{"formula": "RbTlPdF3Br", "sg": "Pm", "xc": "DFT-PBEsol", "speed of sound (shear waves, polycrystal) [km/s]": 1.234, "Debye temperature Θ_D from the average sound velocity [K]": 146.2}
{"formula": "Sr2AuAs", "sg": "R3m", "xc": "DFT-PBEsol", "speed of sound (shear waves, polycrystal) [km/s]": 1.609, "Debye temperature Θ_D from the average sound velocity [K]": 169.0}
{"formula": "GaPSSe3", "sg": "P1", "xc": "DFT-PBEsol", "speed of sound (shear waves, polycrystal) [km/s]": 1.879, "Debye temperature Θ_D from the average sound velocity [K]": 213.0}
{"formula": "K2GaAlO4", "sg": "P2/m", "xc": "HISS+SOC", "speed of sound (shear waves, polycrystal) [km/s]": 4.299, "Debye temperature Θ_D from the average sound velocity [K]": 631.7}
{"formula": "GaAl2Sb3", "sg": "C222", "xc": "DFT-r2SCAN", "speed of sound (shear waves, polycrystal) [km/s]": 2.674, "Debye temperature Θ_D from the average sound velocity [K]": 286.5}
{"formula": "SnPbGeTe3", "sg": "Cc", "xc": "DFT-PBEsol", "speed of sound (shear waves, polycrystal) [km/s]": 1.822, "Debye temperature Θ_D from the average sound velocity [K]": 192.5}
{"formula": "MnFeCo2Ni8", "sg": "Fmm2", "xc": "MEAM (force field)", "speed of sound (shear waves, polycrystal) [km/s]": 3.067, "Debye temperature Θ_D from the average sound velocity [K]": 456.7}
{"formula": "Zn4Se3Te", "sg": "Cm", "xc": "DFT-PBEsol", "speed of sound (shear waves, polycrystal) [km/s]": 2.200, "Debye temperature Θ_D from the average sound velocity [K]": 254.9}
{"formula": "Zn4TeS3", "sg": "P63mc", "xc": "DFT-PBEsol", "speed of sound (shear waves, polycrystal) [km/s]": 2.523, "Debye temperature Θ_D from the average sound velocity [K]": 303.5}
{"formula": "NbNiSi2", "sg": "P4/nmm", "xc": "DFT-PBEsol", "speed of sound (shear waves, polycrystal) [km/s]": 4.260, "Debye temperature Θ_D from the average sound velocity [K]": 590.5}
{"formula": "Ni3CuAl2", "sg": "P3m1", "xc": "DFT-PBEsol", "speed of sound (shear waves, polycrystal) [km/s]": 2.886, "Debye temperature Θ_D from the average sound velocity [K]": 421.4}
{"formula": "KSePTe", "sg": "Cc", "xc": "DFT-PBEsol", "speed of sound (shear waves, polycrystal) [km/s]": 0.984, "Debye temperature Θ_D from the average sound velocity [K]": 100.2}
{"formula": "La6Al3Zn2Cd", "sg": "Cmmm", "xc": "PET-MAD-S 1.6 (machine-learned potential)", "speed of sound (shear waves, polycrystal) [km/s]": 1.399, "Debye temperature Θ_D from the average sound velocity [K]": 155.6}
{"formula": "Ga4PAs2Sb", "sg": "I-4", "xc": "DFT-PBEsol", "speed of sound (shear waves, polycrystal) [km/s]": 2.831, "Debye temperature Θ_D from the average sound velocity [K]": 327.3}
{"formula": "Cd6S2Te3Se", "sg": "Cm", "xc": "Stillinger-Weber (force field)", "speed of sound (shear waves, polycrystal) [km/s]": 2.139, "Debye temperature Θ_D from the average sound velocity [K]": 229.1}
{"formula": "BeAg2IBr3", "sg": "Cm", "xc": "DFT-PBEsol", "speed of sound (shear waves, polycrystal) [km/s]": 1.058, "Debye temperature Θ_D from the average sound velocity [K]": 114.9}